monoclinic As3W2 (C2/m) by r2SCAN → elastic constant C44 88.4 GPa, elastic constant C55 108 GPa, elastic constant C66 105 GPa, elastic constant C15 44.6 GPa, elastic constant C25 -16.2 GPa, elastic constant C35 -5.1 GPa
orthorhombic Ge5Pd3Sr2 (Ibam) by r2SCAN → average atomic basin volume of strontium from Bader analysis 18.1 Å^3, average atomic basin volume of palladium from Bader analysis 21.2 Å^3, average atomic basin volume of germanium from Bader analysis 19.8 Å^3
Ti3AlB4 (Pmmm) by r2SCAN → ρλ product along the least favorable axis 25.7 ×10⁻¹⁶ Ω m²
trigonal ordered Hf2BiSb0.5P0.5 (P-3m1) by r2SCAN → average atomic basin volume of hafnium from Bader analysis 15.7 Å^3, average atomic basin volume of bismuth from Bader analysis 33.4 Å^3, average atomic basin volume of antimony from Bader analysis 31.3 Å^3, average atomic basin volume of phosphorus from Bader analysis 24.2 Å^3